Calculated properties

rock-salt CaO with 4 Be for Ca in 16 formula units, one quasi-random cell, stress-free, space group P1
functional: PBEsol
remark: not checked against measurements
minimum Γ-point optical phonon wavenumber (32-atom cell, without LO/TO splitting): 110 cm^-1
frequency of the hardest optical Γ mode in the 32-atom cell with no LO-TO correction: 984 cm^-1

(B, H) co-doped rutile TiO2 (1 Ti-site B and 1 interstitial H in 16 f.u.), relaxed to zero stress, lowest-energy configuration sampled, SG P1
functional: PBEsol
remark: not checked against measurements; the rutile cell can't hold a distortion that may lower it
minimum Γ-point optical phonon wavenumber (49-atom cell, without LO/TO splitting): 64 cm^-1
frequency of the hardest optical Γ mode in the 49-atom cell with no LO-TO correction: 3158 cm^-1

NaTaO3 (perovskite), (111) epitaxial film at a biaxial misfit strain of -2%, P21/c phase
functional: PBEsol
remark: not checked against measurements
minimum Γ-point optical phonon wavenumber (20-atom cell, without LO/TO splitting): 61 cm^-1
frequency of the hardest optical Γ mode in the 20-atom cell with no LO-TO correction: 949 cm^-1

perovskite BaTiO3:La,Li (1 La_Ba + 1 Li_Ba per 8 f.u.), energetically most favorable arrangement found, stress-free cell (P4mm)
functional: PBEsol
remark: not checked against measurements
minimum Γ-point optical phonon wavenumber (40-atom cell, without LO/TO splitting): 38 cm^-1
frequency of the hardest optical Γ mode in the 40-atom cell with no LO-TO correction: 787 cm^-1

KNbO3 (perovskite), pseudomorphic (110) layer, equibiaxial strain +2%, crystal symmetry P1
functional: PBEsol
remark: not checked against measurements; functionals give different space groups; one mode may be slightly unstable
minimum Γ-point optical phonon wavenumber (20-atom cell, without LO/TO splitting): 112 cm^-1
frequency of the hardest optical Γ mode in the 20-atom cell with no LO-TO correction: 868 cm^-1

perovskite BaZrO3 with 1 Sc for Zr and 1 Nb for Zr in 8 formula units, lowest arrangement found, stress-free, space group C2/m
functional: PBEsol
remark: not checked against measurements
minimum Γ-point optical phonon wavenumber (40-atom cell, without LO/TO splitting): 36 cm^-1
frequency of the hardest optical Γ mode in the 40-atom cell with no LO-TO correction: 794 cm^-1

perovskite SrZrO3 with 1 Mg for Zr and 2 Nb for Zr in 8 formula units, lowest arrangement found, stress-free, space group P-1
functional: PBEsol
remark: not checked against measurements
minimum Γ-point optical phonon wavenumber (40-atom cell, without LO/TO splitting): 67 cm^-1
frequency of the hardest optical Γ mode in the 40-atom cell with no LO-TO correction: 796 cm^-1

(Pb, H) co-doped rutile TiO2 (1 Ti-site Pb and 2 interstitial H in 16 f.u.), relaxed to zero stress, lowest-energy configuration sampled, SG P1
functional: PBEsol
remark: not checked against measurements; the rutile cell can't hold a distortion that may lower it
minimum Γ-point optical phonon wavenumber (50-atom cell, without LO/TO splitting): 47 cm^-1
frequency of the hardest optical Γ mode in the 50-atom cell with no LO-TO correction: 3259 cm^-1

perovskite BaZrO3:In,Nb (1 In_Zr + 1 Nb_Zr per 8 f.u.), energetically most favorable arrangement found, stress-free cell (P-1)
functional: PBEsol
remark: not checked against measurements; its symmetry isn't settled
minimum Γ-point optical phonon wavenumber (40-atom cell, without LO/TO splitting): 13 cm^-1
frequency of the hardest optical Γ mode in the 40-atom cell with no LO-TO correction: 789 cm^-1

a (110) superlattice of rock-salt MgO and ZnO, 1 and 1 cation planes in turn, stress-free, space group P4/mmm
functional: PBEsol
remark: not checked against measurements
minimum Γ-point optical phonon wavenumber (8-atom cell, without LO/TO splitting): 144 cm^-1
frequency of the hardest optical Γ mode in the 8-atom cell with no LO-TO correction: 497 cm^-1

perovskite BaTiO3/BaZrO3 (111) superlattice, 2 cation planes alternating with 2, P1 cell under zero external stress
functional: PBEsol
remark: not checked against measurements
minimum Γ-point optical phonon wavenumber (40-atom cell, without LO/TO splitting): 43 cm^-1
frequency of the hardest optical Γ mode in the 40-atom cell with no LO-TO correction: 802 cm^-1